Simulation summary

Task: estimate the PET-MAD-S 1.6 (machine-learned potential) result for a neutral Si vacancy defect (site 1 of 7) in monoclinic Sn<sub>2</sub>Ge<sub>3</sub>Si<sub>7</sub> (space group Pm, monoclinic) (24-atom cell, chemical potentials of the pure elements).
Answer: formation energy E<sub>f</sub> 2.22 eV

Q: What does DFT-LDA give for a neutral Cd-on-Te antisite (next to 3 Cd and 1 Zn) in CdZnTe2 (space group R3m) (under -3% of biaxial strain in the (0001) plane ({111} on the underlying cubic axes), 28-atom cell, from the pure elements) (remark: doubtful: it includes the strain energy of another functional's geometry)?
A: The formation energy E<sub>f</sub> is 2.16 eV.

Q: What does HSE give for neutral antisite Fe on the Al sublattice in rhombohedral intermetallic Fe<sub>4</sub>CoAl<sub>2</sub> (space group R-3m, rhombohedral) (28-atom cell, chemical potentials of the pure elements) (remark: doubtful: it includes the strain energy of another functional's geometry)?
A: The formation energy E<sub>f</sub> is -0.24 eV.

Task: estimate the PET-MAD-S 1.6 (machine-learned potential) result for neutral antisite Ca on the Pt sublattice in monoclinic intermetallic Ca<sub>3</sub>Pt<sub>2</sub>Ga<sub>9</sub> (space group C2/m, monoclinic) (28-atom cell, chemical potentials of the pure elements).
Answer: formation energy E<sub>f</sub> 1.81 eV

Task: estimate the r²SCAN result for a neutral B interstitial in Pd4Ga3Ge (space group R3) (32-atom cell, from the pure elements).
Answer: formation energy E<sub>f</sub> 2.90 eV

Task: estimate the WC result for a neutral Li interstitial in CsH (space group P-6m2) (36-atom cell, Cs-rich) (remark: doubtful: it includes the strain energy of another functional's geometry).
Answer: formation energy E<sub>f</sub> 1.08 eV

Task: estimate the BLYP result for a neutral Si vacancy defect (site 4 of 5) in trigonal MoSi<sub>5</sub>C<sub>6</sub> (space group P3m1, trigonal) (48-atom cell, chemical potentials of the pure elements) (remark: doubtful: it includes the strain energy of another functional's geometry).
Answer: formation energy E<sub>f</sub> 5.73 eV

Task: estimate the GGA-PBEsol result for a neutral Cu vacancy defect in triclinic intermetallic CuAl<sub>7</sub> (space group P1, triclinic) (in the copper-rich limit, using a cell of 32 atoms).
Answer: formation energy E<sub>f</sub> 0.90 eV

Q: What does optB88-vdW give for a neutral W vacancy defect (next to 3 S and 3 Te) in trigonal ordered W<sub>0.5</sub>Mo<sub>0.5</sub>S<sub>0.5</sub>Te<sub>1.5</sub> (space group P3m1, trigonal) (48-atom cell, chemical potentials of the pure elements) (remark: doubtful: it includes the strain energy of another functional's geometry)?
A: The formation energy E<sub>f</sub> is 2.50 eV.

Q: What does SOGGA11 give for a neutral Ag interstitial in triclinic intermetallic CaAu<sub>10</sub>Ag<sub>2</sub> (space group P-1, triclinic) (26-atom cell, chemical potentials of the pure elements) (remark: doubtful: it includes the strain energy of another functional's geometry)?
A: The formation energy E<sub>f</sub> is 0.65 eV.

Q: What does vdW-DF2 give for neutral H at an interstitial site in orthorhombic ordered BaSe<sub>0.25</sub>Te<sub>0.75</sub> (space group Cmmm, orthorhombic) (32-atom cell, chemical potentials of the pure elements) (remark: doubtful: it includes the strain energy of another functional's geometry)?
A: The formation energy E<sub>f</sub> is 1.51 eV.

Q: What does r2SCAN+SOC give for a neutral La interstitial in tetragonal intermetallic La<sub>2</sub>AgBi (space group P4/mmm, tetragonal) (32-atom cell, chemical potentials of the pure elements) (remark: doubtful: it includes the strain energy of another functional's geometry)?
A: The formation energy E<sub>f</sub> is 1.93 eV.

Task: estimate the HSE result for a neutral P vacancy (site 4 of 5) in Ga3Al5P5As3 (space group Cm) (32-atom cell, from the pure elements) (remark: doubtful: it includes the strain energy of another functional's geometry).
Answer: formation energy E<sub>f</sub> 4.42 eV

Task: estimate the MACE-MPA-0 (machine-learned potential) result for a neutral Rh vacancy defect (site 1 of 2) in tetragonal intermetallic HfRh<sub>6</sub>Ga (space group P4/mmm, tetragonal) (32-atom cell, chemical potentials of the pure elements).
Answer: formation energy E<sub>f</sub> 1.76 eV

Q: What does r²SCAN give for a neutral Cu interstitial in MnCr2GeS6 (space group R3) (30-atom cell, from the pure elements)?
A: The formation energy E<sub>f</sub> is 0.29 eV.

Q: What does GGA-PBEsol give for a neutral Co vacancy defect in tetragonal intermetallic Fe<sub>2</sub>Co (space group I4/mmm, tetragonal) (in the cobalt-rich limit, using a cell of 27 atoms)?
A: The formation energy E<sub>f</sub> is 2.16 eV.

Q: What does HSE give for a neutral Cu vacancy defect (site 2 of 3) in monoclinic Cu<sub>3</sub>Si (copper silicide) (space group C2/m, monoclinic) (in the copper-rich limit, using a cell of 32 atoms) (remark: doubtful: it includes the strain energy of another functional's geometry)?
A: The formation energy E<sub>f</sub> is 0.70 eV.

Task: estimate the PET-OMat-S (machine-learned potential) result for a neutral Mo vacancy defect in tetragonal Ti<sub>2</sub>MoSi<sub>2</sub> (titanium molybdenum silicide) (space group P4/mbm, tetragonal) (40-atom cell, chemical potentials of the pure elements).
Answer: formation energy E<sub>f</sub> 2.70 eV

Q: What does BEEF-vdW give for a neutral Pd vacancy in LaPdMnGe2 (space group I-4m2) (25-atom cell, from the pure elements) (remark: doubtful: it includes the strain energy of another functional's geometry)?
A: The formation energy E<sub>f</sub> is 1.78 eV.

Q: What does SG4 give for a neutral Ba vacancy defect (7-fold site) in triclinic intermetallic Ba<sub>3</sub>MgAg<sub>3</sub> (space group P-1, triclinic) (28-atom cell, chemical potentials of the pure elements) (remark: doubtful: it includes the strain energy of another functional's geometry)?
A: The formation energy E<sub>f</sub> is 1.93 eV.

Q: What does BLYP give for a neutral B vacancy (site 1 of 2) in GaAlB2P4 (space group Cm) (32-atom cell, from the pure elements) (remark: doubtful: it includes the strain energy of another functional's geometry)?
A: The formation energy E<sub>f</sub> is 3.00 eV.

Q: What does DFT-LDA give for a neutral Rb vacancy defect (9-fold site) in hexagonal Cs<sub>4</sub>Rb<sub>2</sub>SbBi (space group P-6m2, hexagonal) (32-atom cell, chemical potentials of the pure elements) (remark: doubtful: it includes the strain energy of another functional's geometry)?
A: The formation energy E<sub>f</sub> is 1.32 eV.

Q: What does GGA-PBEsol give for a neutral Si vacancy defect (next to 1 Ge and 3 Si) in orthorhombic ordered Ge<sub>0.25</sub>Si<sub>0.75</sub> (space group Pmmn, orthorhombic) (in the silicon-rich limit, using a cell of 32 atoms)?
A: The formation energy E<sub>f</sub> is 3.45 eV.

Task: estimate the MS-B86bl result for a neutral Fe vacancy in Ba2FeTaO6 (space group Fm-3m) (40-atom cell, from the pure elements) (remark: not the ground state; doubtful: it includes the strain energy of another functional's geometry).
Answer: formation energy E<sub>f</sub> 6.79 eV

Q: What does SOGGA11 give for neutral antisite Y on the Ni sublattice in hexagonal YNiP (yttrium nickel phosphide) (space group P6<sub>3</sub>/mmc, hexagonal) (36-atom cell, chemical potentials of the pure elements) (remark: doubtful: it includes the strain energy of another functional's geometry)?
A: The formation energy E<sub>f</sub> is 4.00 eV.

Q: What does rVV10 give for a neutral S vacancy defect (site 3 of 3) in rhombohedral Pt<sub>2</sub>S<sub>3</sub> (platinum sulfide) (space group R-3m, rhombohedral) (in the platinum-rich limit, using a cell of 40 atoms)?
A: The formation energy E<sub>f</sub> is 1.02 eV.

Task: estimate the PET-MAD-S 1.6 (machine-learned potential) result for neutral antisite Ru on the W sublattice in tetragonal intermetallic Ti<sub>2</sub>WRu (space group P4/mmm, tetragonal) (32-atom cell, chemical potentials of the pure elements).
Answer: formation energy E<sub>f</sub> -1.46 eV

Task: estimate the WC result for a neutral As vacancy defect (next to 1 Ga and 3 In) in tetragonal ordered In<sub>0.5</sub>Ga<sub>0.5</sub>As (space group I-42m, tetragonal) (32-atom cell, chemical potentials of the pure elements) (remark: doubtful: it includes the strain energy of another functional's geometry).
Answer: formation energy E<sub>f</sub> 2.29 eV

Q: What does r2SCAN+D3(BJ) give for a neutral In vacancy (site 2 of 2) in Sc5In2GaN8 (space group Cm) (32-atom cell, from the pure elements) (remark: doubtful: it includes the strain energy of another functional's geometry)?
A: The formation energy E<sub>f</sub> is 6.07 eV.

Q: What does r2SCAN+rVV10 give for a neutral Se interstitial in monoclinic LiHSe (space group Cc, monoclinic) (72-atom cell, chemical potentials of the pure elements) (remark: doubtful: it includes the strain energy of another functional's geometry)?
A: The formation energy E<sub>f</sub> is 0.81 eV.

Task: estimate the r2SCAN+SOC result for neutral antisite Sn on the Pd sublattice in monoclinic intermetallic PdAgCu<sub>4</sub>Sn<sub>2</sub> (space group Pm, monoclinic) (32-atom cell, chemical potentials of the pure elements) (remark: doubtful: it includes the strain energy of another functional's geometry).
Answer: formation energy E<sub>f</sub> 2.28 eV

Q: What does PET-OMat-S (machine-learned potential) give for neutral antisite Ta on the W sublattice in orthorhombic intermetallic Ta<sub>2</sub>WMo<sub>2</sub> (space group Fmm2, orthorhombic) (35-atom cell, chemical potentials of the pure elements)?
A: The formation energy E<sub>f</sub> is -0.09 eV.